Calculated properties

At the r2SCAN+rVV10 level, Cd2Zn2Te3Se (space group C2) shows an elastic constant (C46) of -0.1 GPa.

According to r2SCAN meta-GGA, Sr2Sc2O5 (space group C2/m) has an elastic constant (C46) of 3.5 GPa.